First-principles data

Calculations on ordered MoSSe₀.₅Te₀.₅ (Cm) with LDA (VWN) yield a hole mass (harmonic mean over directions) of 0.945 m_e. With DFT-r2SCAN, we obtain for RbLi₂BN₂ (I4/mmm) a hole mass (harmonic mean over directions) of 1.324 m_e. With AM05, we obtain for BaSbBiO₆ (P312) (remark: doubtful) a hole mass (harmonic mean over directions) of 4.111 m_e. With DFT-PBEsol, we obtain for Cd₃BeS₃Te (R3m) (remark: doubtful) a hole mass (harmonic mean over directions) of 0.411 m_e.